DFT results

6H-perovskite Ba3CaSb2O9 / r²SCAN / frequency of the most intense IR-active phonon 317 1/cm / integrated molar absorption coefficient of the strongest IR band 1235 km/mol / total integrated IR intensity 9518 km/mol / maximum polar-mode LO frequency ωLO 759 1/cm
Co(BF4)2 (space group C2/c) / r2SCAN+U+rVV10 and HSE06 / frequency of the most intense IR-active phonon 954 1/cm / integrated molar absorption coefficient of the strongest IR band 1310 km/mol / total integrated IR intensity 4207 km/mol / maximum polar-mode LO frequency ωLO 1337 1/cm
MgCo2F6 (space group R3) / r2SCAN+U and PBEsol+U / frequency of the most intense IR-active phonon 395 1/cm / integrated molar absorption coefficient of the strongest IR band 683 km/mol / total integrated IR intensity 2119 km/mol / maximum polar-mode LO frequency ωLO 552 1/cm
PbICl (space group Pnma) / r2SCAN+rVV10 and r2SCAN / frequency of the most intense IR-active phonon 32 1/cm / integrated molar absorption coefficient of the strongest IR band 186 km/mol / total integrated IR intensity 733 km/mol / maximum polar-mode LO frequency ωLO 205 1/cm
FeRuTe4 (space group P2/m) / r²SCAN / frequency of the most intense IR-active phonon 261 1/cm / integrated molar absorption coefficient of the strongest IR band 778 km/mol / total integrated IR intensity 2668 km/mol / maximum polar-mode LO frequency ωLO 293 1/cm
ZnGeSe2 (space group P3m1) / r2SCAN+rVV10 and r2SCAN / frequency of the most intense IR-active phonon 149 1/cm / integrated molar absorption coefficient of the strongest IR band 715 km/mol / total integrated IR intensity 1309 km/mol / maximum polar-mode LO frequency ωLO 245 1/cm
AgC2N3 (space group P3121) / r2SCAN+rVV10 and r2SCAN / frequency of the most intense IR-active phonon 2302 1/cm / integrated molar absorption coefficient of the strongest IR band 3543 km/mol / total integrated IR intensity 4286 km/mol / maximum polar-mode LO frequency ωLO 2388 1/cm
Mg4NF5 (space group C2/m) / r²SCAN / frequency of the most intense IR-active phonon 563 1/cm / integrated molar absorption coefficient of the strongest IR band 583 km/mol / total integrated IR intensity 3610 km/mol / maximum polar-mode LO frequency ωLO 707 1/cm
Ba2HoInSe5 (space group Cmc21) / r2SCAN+rVV10 and r2SCAN / frequency of the most intense IR-active phonon 143 1/cm / integrated molar absorption coefficient of the strongest IR band 254 km/mol / total integrated IR intensity 1795 km/mol / maximum polar-mode LO frequency ωLO 251 1/cm
NbSeBr3 (space group P2/c) / r2SCAN+rVV10 and r2SCAN / frequency of the most intense IR-active phonon 227 1/cm / integrated molar absorption coefficient of the strongest IR band 219 km/mol / total integrated IR intensity 501 km/mol / maximum polar-mode LO frequency ωLO 336 1/cm
La2YRhO6 (space group P21/c) / r²SCAN / frequency of the most intense IR-active phonon 491 1/cm / integrated molar absorption coefficient of the strongest IR band 1270 km/mol / total integrated IR intensity 8907 km/mol / maximum polar-mode LO frequency ωLO 635 1/cm
LiLa(CO3)2 (space group C2/c) / r²SCAN / frequency of the most intense IR-active phonon 1383 1/cm / integrated molar absorption coefficient of the strongest IR band 2412 km/mol / total integrated IR intensity 8689 km/mol / maximum polar-mode LO frequency ωLO 1636 1/cm